Calculated properties

## Ta3B2 (P4/mbm, tetragonal)
Ziman's formula (on r2SCAN's electron-phonon coupling, with PBEsol's spin-orbit correction) results
(1/ρ)(dρ/dT) of the phonon-limited resistivity at room temperature in r2SCAN with any SOC correction: 0.418 % per K

## Ge2B2As4O13 (Pba2, orthorhombic)
HSE06 results
εs: 4.5

## Mg2SrN2 (Pnma, orthorhombic)
r2SCAN with the gap of HSE06, with independent particles results
imaginary part of the film's refractive index at 193 nm: 1.52
Re(ñ) of the film at 193 nm: 2.12

## Ti2BeB2O8 (I-42m, tetragonal)
r2SCAN+U results
density: 3.89 g/cm^3
E_hull (compound itself excluded from the hull): 68 meV/atom

## Hf(CN2)2 (Fddd)
r2SCAN+rVV10 results
volume-normalized sum of IR mode intensities from 1800 to 2500 cm⁻¹: 121.24 km/mol per Å³

## HgAl2SiAs4 (I-42m), (102) surface
r2SCAN results
E_surf: 0.70 J/m^2

## SrBa4O5 (Cmcm, orthorhombic)
HSE06 results
calculated minimum direct band gap: 3.45 eV
density: 5.84 g/cm^3
E_hull (compound itself excluded from the hull): 18 meV/atom

## Al2InSb3 (011) (Amm2, orthorhombic)
r2SCAN+rVV10 results
remark: may be polar
E_surf: 0.74 J/m^2

## Ta3MgN4 (P63/mmc, hexagonal)
a learned potential, on a structure that the potential relaxed and DFT didn't results
equilibrium volume V0 from ML force field relaxation only (no DFT relaxation): 10.44 Å³ per atom
formation energy from a machine-learning potential on its own relaxed structure without DFT relaxation: -1.256 eV atom⁻¹
ΔE_MLIP vs. competing phases (MLIP-relaxed, not DFT-relaxed): 64 meV/atom

## Be5HgNa3K9F24 (R3, rhombohedral)
r2SCAN results
magnetic moment: 0.00 Bohr magnetons per atom

## ThZnN2 (P3m1, trigonal)
HSE06 results
ΔEf: -0.91 eV atom⁻¹

## AlCoO2 (R-3m, rhombohedral), double counting: following, bands: r2scan, kelvin: 600
r2SCAN+DMFT at 600 K results
relative resistivity variation (assumed scattering rate 1/τ → 0.1/τ): 14 %
DMFT-calculated S²/ρ in the PM phase at 600 K: 0.0 μW/(cm K²)
κe(600 K) from paramagnetic DMFT: 4.9 W/(m K)